Computed values

With r²SCAN+rVV10, we obtain for a neutral Se monovacancy (site 2 of 2) in monoclinic Pt3TeS3Se2 (Cm) (27-atom host supercell, chemical potentials taken from the elemental phases) (remark: doubtful: it includes the strain energy of another functional's geometry) an E_f of 1.76 eV.

Calculations on a neutral Al vacancy (site 2 of 3) in Al5BN6 (R3) (48-atom cell, from the pure elements) with r2SCAN (remark: doubtful: it includes the strain energy of another functional's geometry) yield an E_f of 8.23 eV.